Calculations on GaIn3SSeTe2 in Cm, No. 8 with PBEsol+D3(BJ) (remark: doubtful: it includes the strain energy of another functional's geometry) yield a formation energy referenced to the Cm phases of In3GaTe2Se2 and In3GaTe2S2 of -0.714 meV/atom.